We ran GGA-PBE on Hf2VRu (P4/mmm) and found that its density of states within about 0.2 eV of the Fermi level is 1.273 states/eV per atom and its mean Fermi velocity is 3.564 10⁵ m/s.

We ran GGA-PBE on rhombohedral intermetallic RuRh (R3̄m) and found that its density of states at the Fermi level is 1.039 states/eV per atom, its mean Fermi velocity is 6.285 10⁵ m/s and its energy relative to the P2/m structure is 51.29 meV/atom.

When a sheet of WSe2 is calculated with DFT-LDA, the work function is 5.15 eV.

Measurements on Sn (I41/amd) find a bulk modulus of 53 GPa. We ran GGA-PBEsol on simple cubic Sn and found that its bulk modulus is 54 GPa.

We ran GFN1-xTB (tight binding) on rhombohedral Co₃IrSi₄ (cobalt iridium silicide) (R3) and found that its volume is 12.4 Å³/atom.

When monoclinic Cs₄Sb₃Cl₃ (Cm) is calculated with GGA-PBEsol, the mean distance from the Sb site to its first shell of neighbours is 2.800 Å.

We ran GGA-PBE on rhombohedral CaGa₂As₂ (calcium gallium arsenide) (R3̄m) (-2% uniaxial deformation along [112̄0]) and found that its volume is 23.5 Å³/atom.

When cubic LiNaSiH₆ (F4̄3m) is calculated with PBEsol+D3(BJ), the hole mass (harmonic mean over directions) is 0.611 m_e, the shear modulus (Hill average) is 25.89 GPa, the Young's modulus (Hill average) is 62.91 GPa, the elastic constant C11 is 76.21 GPa and the elastic constant C12 is 17.04 GPa.

When monoclinic Cs₂AlGaS₄ (cesium aluminum gallium sulfide) (C2) (-2.4% (001) biaxial strain) is calculated with rev-vdW-DF2, the hole mass (harmonic mean over directions) is 1.935 m_e, the energy relative to the unstrained cell is 4.035 meV/atom and the mean in-plane stress, positive in tension is -0.930 GPa.

When ZnSiN2 (P3m1) (at 6 GPa) is calculated with DFT-LDA, the volume is 9.9 Å³/atom.

We ran r²SCAN on monoclinic CsRb₃Fe₂O₅ (cesium rubidium iron oxide) (C2/c) and found that its net magnetic moment is 0.00 μB/atom.

When trigonal SnGeO₄ (P321) is calculated with GGA-PBEsol, the formation energy is -1.48 eV/atom.